Computed values

## amorphous InGaZnO4 with 6.9 OH per nm², Zn atom (bonded to 2 C, and to O of the surface) of intact adsorbed ZnMe2, coverage 0.86 per nm²
HSE06 ΔSCF on r2SCAN+rVV10 geometries results
remark: its lab check passed, but had no case like this; one small patch, and a learned potential made the glass; the surface is metastable, as it has a lower form
Zn 2p3/2 CLS relative to the substrate component: 0.57 eV